First-principles data

With DFT (PBE), we obtain for Ta3WB3 (Cmcm) a ΔE_f of -0.69 eV/atom. Calculations on CaNdMg4Sb4 (P-3m1) with r2SCAN+rVV10 yield an atomic volume of 28.0 Å³/atom. With r2SCAN, quasi-harmonic to first order, we obtain for LuBi2O4I (P4/mmm) a mean linear thermal expansion coefficient at 300 K from r2SCAN of 14.8 ppm/°C, a linear thermal expansivity α averaged from 300 K to 1000 K using the r2SCAN meta-GGA of 15.7 ppm/°C, a thermodynamic Gruneisen parameter γ_th at T = 300 K from the r2SCAN meta-GGA of 1.51 and a thermal pressure coefficient αK_T at 300 K calculated with r²SCAN of 2.95 MPa/K. Calculations on CoNbO4 (I41md) with r2SCAN+U yield a K_0 of 237 GPa. With r2SCAN meta-GGA, we obtain for DyCuSb2 (P4/nmm) an atomic volume of 22.7 Å³/atom. Calculations on SrB2C4 (Amm2) with r2SCAN meta-GGA yield a net spin moment of 0.00 μB/atom. With r2SCAN meta-GGA, we obtain for TiSi2O6 (C2/c) a mass per unit volume of 3.17 g/cm^3 and a cohesion energy of 6.55 eV/atom. With r2SCAN+U, we obtain for LiNiRuO4 (P2/m) a net spin moment of 0.00 μB/atom. Calculations on YbHBr (P4/nmm) with r2SCAN meta-GGA yield a calculated bandgap of 0.82 eV. With r2SCAN meta-GGA, we obtain for Sr3Mg9As8 (P-3m1) a ΔE_f of -1.04 eV/atom. Calculations on SrLu2GeO6 (P21) with HSE06 hybrid DFT yield a calculated smallest direct band-gap energy E_g,dir of 6.25 eV. With r2SCAN+rVV10, we obtain for AgBiSeCl2 (Cmcm) (gap: HSE06, wavelength: 589, thickness: 500) a calculated Kane energy parameter of the lowest vertical band-to-band transition of 0.00 eV. With r2SCAN meta-GGA, we obtain for V2TeI2 (P63/mmc) a maximum local magnetic moment of 2.58 Bohr magnetons, a magnetic polarization J of 0.00 T and an energy by which FM order is favored over the best competing order of -72 meV per magnetic atom. Calculations on Na4CoO4 (P-1) with DFT (PBE) yield a ΔE_f of -1.31 eV/atom. Calculations on HfNbRu2 (Fm-3m) with DFT (PBE) yield an atomic volume of 16.5 Å³/atom. Calculations on LiFeF4 (I41md) with PBE0 yield a maximum local magnetic moment of 4.06 Bohr magnetons, a magnetic polarization J of 0.00 T and an energy by which FM order is favored over the best competing order of -40 meV per magnetic atom. With r2SCAN meta-GGA, we obtain for Li2ZrAs2 (P-3m1) a ΔE_f of -1.03 eV/atom. With r2SCAN+rVV10, we obtain for Fe2CoIr (P4/mmm) an atomic volume of 12.6 Å³/atom. With r2SCAN+rVV10, we obtain for Cs2NaYBr6 (I4/m) a net spin moment of 0.00 μB/atom. With r2SCAN+rVV10, we obtain for WSe3Br6 (P-3) a calculated bandgap of 0.31 eV. Calculations on V2Mo3C5 (P63/mmc) with DFT (PBE) yield a ΔE_f of -0.25 eV/atom. Calculations on RhAuSn2 (P-3m1) with r2SCAN meta-GGA yield a net spin moment of 0.00 μB/atom. With r2SCAN meta-GGA, we obtain for LuMgNi2P2 (P63/mmc) an atomic volume of 15.1 Å³/atom. With r2SCANh, we obtain for In2HfWO8 (P2) an atomic volume of 12.2 Å³/atom.